DFT results

Compound & Space group & Method & Volume [Å³ per atom] \\
\hline
SmNi₄In & F4̄3m & DFT-r2SCAN & 15 \\